Computed values

1. NbS₄Te₂W₂ (P1), neutral W-on-Te antisite defect (site 1 of 2), 36 atoms/cell: r²SCAN+rVV10 DOS near EF (about ±0.4 eV) 0.266 states/eV per atom
2. Ga₂GeIr₄SiSr₄ (I4mm): WC DOS near EF (about ±0.4 eV) 0.486 states/eV per atom
3. GaMg₃Ni₂ (Fd-3m): r²SCAN DOS near EF (about ±0.4 eV) 0.442 states/eV per atom
4. BaNi₃Zn₂ (P6/mmm): WC+SOC DOS near EF (about ±0.4 eV) 0.528 states/eV per atom
5. AgAu₃La₂Sn₄ (P-4m2), neutral vacant Au site (4-fold site), 30 atoms/cell: optPBE-vdW DOS near EF (about ±0.4 eV) 0.441 states/eV per atom
6. Ti2PBi (P63/mmc), neutral Bi-on-P antisite, 32-atom cell: r²SCAN DOS near EF (about ±0.4 eV) 0.505 states/eV per atom
7. germanium-I, substitutional Ag atom, substituted fraction x = 1/32: PBEsol DOS near EF (about ±0.4 eV) 0.190 states/eV per atom
8. Co₄Ir₃ (R3m): MVS DOS near EF (about ±0.4 eV) 1.014 states/eV per atom, spin polarization near EF -47.48 %, largest on-site spin moment 1.993 μ_B
9. GaOSc₃ (Cmcm): r²SCAN+rVV10 DOS near EF (about ±0.4 eV) 0.626 states/eV per atom
10. cubic CuO₄Rh₂, F substitutional on O, substituted fraction x = 1/16: vdW-DF (remark: doubtful: the cells may differ in a second way, such as a distortion that only some of them made, so their differences needn't come from the stated change) DOS near EF (about ±0.4 eV) 0.750 states/eV per atom, spin polarization near EF -9.49 %
11. molybdenum diphosphide (Cmc2₁), N substitutional on P (5-fold site), substituted fraction x = 1/24: HSE06 DOS near EF (about ±0.4 eV) 0.129 states/eV per atom
12. Co₆MnPd (P-6m2): PBEsol DOS near EF (about ±0.4 eV) 1.362 states/eV per atom, spin polarization near EF -21.93 %, largest on-site spin moment 2.444 μ_B